DFT results

formula	space group	system	theory	remark	formation enthalpy [eV]
Nb₅Ru	P4/mmm	V_Nb (q = 0) (site 3 of 3), Nb-rich case, periodic cell with 24 atoms	vdW-DF3-opt2	-	3.17
Pb4Sn3Te7	P-1	neutral Sn vacancy (site 1 of 2), 28-atom cell, from the pure elements	SevenNet-l3i5 (machine-learned potential)	-	0.72
In₃Se₂	R3̄m	Se_In (q = 0) (next to 3 In and 3 Se), In-rich case, periodic cell with 35 atoms	DFT (PBEsol)	-	1.07
CdAl₂SnO₆	R3	V_Sn (q = 0), pure-element reservoirs, 40-atom supercell	HSE06 hybrid DFT	doubtful: it includes the strain energy of another functional's geometry	10.86